Simulation summary

| crystal | symmetry | case | method | remark | γ_surf [J/m^2] |
|---|---|---|---|---|---|
| LaYNi4Sn2 | P-6m2 | (11-20) slab, thickness t = 10.9 Å | vdW-DF | doubtful: it includes the strain energy of another functional's geometry | 1.28 |
| Ti3AuAl2 | Cmmm | (100) slab, thickness t = 7.8 Å | r2SCAN+D3(BJ)+SOC | doubtful: it includes the strain energy of another functional's geometry | 2.20 |